| Crystal | Symmetry | System | Method | Remark | Mean distance from B to 4 Ge neighbours (for the defect's B) [Å] |
|---|---|---|---|---|---|
| zinc-blende SiGe | F-43m | B on Si's site next to a vacancy of Si, an ordered alloy, charge 0, Cs symmetry | PBEsol at r2SCAN's lattice | the cell may be too small; may depend on the cell's size and k-points | 2.131 |